DFT results

Formula & Symmetry & Case & Functional & Remark & Result \\
\hline
hexacyanocobaltic acid & P$\bar{3}$1m, no. 162 & neutral V$_\text{H}$ center, 32-atom cell & HISS & - & computed widest gap near the Fermi level 5.911 eV; computed gap between filled and empty levels 0.757 eV; net spin moment of the cell 1 μB \\
Ca$_{2}$MgS$_{3}$ & P$\bar{3}$m1, no. 164 & - & GW (G0W0@PBEsol) & - & computed widest gap near the Fermi level 4.107 eV; computed gap between filled and empty levels 4.107 eV \\
scheelite-type barium tungstate & I4$_{1}$/a, no. 88 & neutral V$_\text{W}$ center, 24-atom cell & HISS & - & computed widest gap near the Fermi level 3.451 eV; computed gap between filled and empty levels 3.451 eV; net spin moment of the cell 6 μB; largest spin moment on one atom 1.385 μB \\
half-Heusler TiPtGe & F-43m & Ir substituting for Ti, 1 in 8 & HSE & doubtful: the run may have ended in a false, metastable or unconverged electronic or spin state & computed widest gap near the Fermi level 0.269 eV; computed gap between filled and empty levels 0.269 eV \\
ordered Cd$_{0.75}$Zn$_{0.25}$Te & Pm, no. 6 & - & PBE0 & - & computed widest gap near the Fermi level 2.206 eV; computed gap between filled and empty levels 2.206 eV \\
Y3Sc2In2N7 & R3m & Ca substituting for Y (site 1 of 3), 1 in 9 & r²SCAN-L & - & computed widest gap near the Fermi level 1.288 eV; computed gap between filled and empty levels 0.000 eV \\
In8TeS2Se5 & P3m1 & - & r²SCAN+D3(BJ) & - & computed widest gap near the Fermi level 0.628 eV; computed gap between filled and empty levels 0.628 eV \\
Ag2TlAlS4 & I-4 & - & LDA & - & computed widest gap near the Fermi level 1.376 eV; computed gap between filled and empty levels 0.518 eV \\